First-principles data

At the GGA-PBE level, CaPbSe2 [P4/mmm, no. 123] shows a formation energy per atom of -1.3 eV per atom.

At the GGA-PBEsol level, Fe3CoB4 [Pm, no. 6] (-1.2% uniaxial strain along [010]) shows a net spin moment of 0.4 Bohr magnetons per atom.